DFT results

crystal, space group, theory, lowest optical phonon at the zone centre (negative if imaginary) [cm⁻¹], mean electronic relative permittivity, long-wavelength refractive index (mean over directions), birefringence (extraordinary less ordinary index)
CaPdF6, Fm-3m, DFT (r2SCAN), -51.37, 2.250, 1.500, 0.000